Relaxed structures from a DFT study of Sc on Mg's site next to a vacancy of Mg in MgO (Fm-3m)

They can include metastable forms, forms that only their symmetry keeps from distorting, and reference structures, such as a clean host or a free molecule. Many lattices were held, and may come from another functional. Learned potentials proposed many of the starting structures, and made any amorphous part.

A supercell with the defect (78 Mg, 80 O and 1 Sc atoms, charge +2, net moment 3 μB), relaxed in HSE06:
159
Lattice="4.2038 8.4076 -8.4076 8.4076 8.4076 4.2038 8.4076 -8.4076 4.2038" pbc="T T T"
O 6.311 6.309 -6.293
Mg 6.325 8.41 -6.274
Mg 4.203 6.283 -6.242
O 8.408 2.094 -4.21
Mg 10.488 2.134 -4.205
O 12.611 2.102 -4.191
O 2.106 4.206 -4.199
Mg 4.205 4.195 -4.193
O 6.308 4.2 -4.2
Mg 8.402 4.197 -4.219
O 10.504 4.207 -4.204
Mg 12.606 4.219 -4.201
O 4.209 6.309 -4.189
Mg 6.305 6.303 -4.204
O 8.408 6.305 -4.221
Mg 10.51 6.305 -4.218
O 12.6 6.306 -4.201
O 6.31 8.409 -4.197
Mg 8.412 8.413 -4.21
O 10.506 8.406 -4.206
Mg 12.604 8.397 -4.2
O 8.413 10.508 -4.207
Mg 10.514 10.508 -4.201
O 10.522 12.617 -4.22
Mg 12.611 12.655 -4.196
O 12.611 14.716 -4.075
Mg 8.408 6.297 -2.194
Mg 6.325 0.008 -2.106
O 8.416 -0.003 -2.112
Mg 10.493 0.001 -2.07
O 12.613 0.013 -2.102
O 2.112 2.119 -2.097
Mg 4.206 2.109 -2.103
O 6.306 2.094 -2.101
Mg 8.406 2.097 -2.108
O 10.507 2.099 -2.104
Mg 12.609 2.119 -2.082
O 14.715 2.101 -2.105
O 4.212 4.209 -2.093
Mg 6.306 4.196 -2.105
O 8.407 4.208 -2.103
Mg 10.506 4.199 -2.104
O 12.602 4.207 -2.096
Mg 14.696 4.195 -2.099
O 6.324 6.304 -2.093
O 10.49 6.303 -2.095
Mg 12.599 6.306 -2.105
O 14.679 6.307 -2.098
Mg 16.684 6.303 -2.111
Mg 6.314 8.411 -2.097
O 8.408 8.382 -2.081
Mg 10.502 8.412 -2.1
O 12.6 8.407 -2.102
Mg 14.691 8.419 -2.105
Mg 8.413 10.509 -2.098
O 10.51 10.507 -2.104
Mg 12.607 10.514 -2.101
O 14.713 10.504 -2.107
Mg 10.513 12.603 -2.091
O 12.612 12.601 -2.087
Mg 14.71 12.603 -2.093
Mg 6.325 -2.105 0.006
O 8.412 -2.103 0.001
Mg 10.508 -2.106 0.011
O 2.096 -0.013 -0.015
Mg 4.21 -0.005 -0.007
O 6.305 -0.007 -0.009
Mg 8.408 -0.016 -0.004
O 10.513 0 0.007
Mg 12.615 0.004 0.02
Mg 2.122 2.136 0.001
O 4.205 2.098 0
Mg 6.305 2.094 -0.007
O 8.407 2.096 0.006
Mg 10.51 2.097 -0.001
O 12.61 2.105 0.008
Mg 14.718 2.104 0.006
Mg 4.207 4.205 -0.002
O 6.314 4.21 0.01
Mg 8.408 4.182 -0.018
O 10.5 4.209 0.008
Mg 12.609 4.201 0.001
O 14.715 4.209 -0.002
Mg 16.82 4.197 -0.001
Mg 6.301 6.302 -0.029
O 8.406 6.279 0.003
Mg 10.511 6.299 -0.028
O 12.596 6.304 0.024
Mg 14.714 6.304 -0.004
O 16.842 6.304 -0.037
Mg 18.934 6.269 0.042
Mg 8.408 8.42 0.046
O 10.497 8.394 0.009
Mg 12.607 8.411 -0.003
O 14.714 8.398 -0.003
Mg 16.812 8.405 -0.008
O 18.924 8.395 -0.016
Mg 10.51 10.521 -0.004
O 12.61 10.5 0.007
Mg 14.711 10.506 -0.001
Mg 6.297 -4.195 2.094
O 8.406 -4.192 2.105
Mg 10.517 -4.194 2.101
Mg 4.201 -2.106 2.101
O 6.296 -2.103 2.092
Mg 8.406 -2.106 2.1
O 10.515 -2.102 2.11
Mg 12.612 -2.103 2.103
O 4.201 -0.001 2.09
Mg 6.297 -0.014 2.098
O 8.405 -0.022 2.101
Mg 10.515 -0.013 2.105
O 12.616 -0.003 2.111
Mg 8.406 2.005 2.094
Mg 4.204 2.098 2.1
O 6.319 2.103 2.096
O 10.494 2.104 2.099
Mg 12.616 2.097 2.104
O 14.715 2.102 2.102
Mg 6.3 4.171 2.096
O 8.406 4.202 2.074
Mg 10.513 4.171 2.095
O 12.601 4.226 2.099
Mg 14.736 4.192 2.099
O 16.826 4.206 2.091
O 6.302 6.303 2.098
O 10.507 6.301 2.097
Mg 12.744 6.302 2.099
O 14.749 6.306 2.092
Mg 16.828 6.301 2.105
O 18.913 6.308 2.115
O 12.591 8.376 2.1
O 8.407 8.54 2.104
Mg 10.494 8.455 2.066
Sc 8.408 8.348 4.142
O 10.509 -4.197 4.211
Mg 10.489 -2.101 4.194
O 12.622 -2.102 4.228
O 10.505 -0.002 4.207
Mg 12.609 0.003 4.2
O 14.724 -0.012 4.212
O 8.406 2.118 4.176
Mg 10.502 2.101 4.203
O 12.608 2.102 4.198
Mg 14.715 2.116 4.196
O 16.816 2.118 4.194
O 10.497 4.21 4.187
Mg 12.61 4.201 4.202
O 14.711 4.212 4.194
Mg 16.821 4.213 4.197
Mg 10.493 6.27 4.247
O 12.588 6.305 4.169
O 12.62 -4.184 6.304
O 12.631 -0.029 6.302
Mg 14.727 0.047 6.268
Mg 12.607 2.11 6.298
O 14.702 2.119 6.304
Mg 16.815 2.168 6.283
O 12.603 4.207 6.296
